Calculated properties

Task: estimate the r2SCAN result for a Ga atom (with a share of the trapped electrons; neighbours O at 1.86, 1.89 and 1.90 Å; nearest metal Ga at 2.51 Å; 1.6 Å from the defect) at an O vacancy (charge 0; the missing O was bonded to 1 In and 2 Ga; nearest metals Ga at 1.5 Å, Ga at 1.6 Å, In at 2.7 Å, Zn at 3.3 Å and In at 3.5 Å) in amorphous In-Ga-Zn oxide (In:Ga:Zn = 1:3:2) (remark: not checked against measurements; a learned potential made the glass; with the core hole its sign may differ).
Answer: Ga 1s binding energy shift in the initial-state approximation, relative to the Ga mean in the pristine film 0.30 eV and initial-state ΔBE(Ga 1s) vs. the same atom without the defect 0.00 eV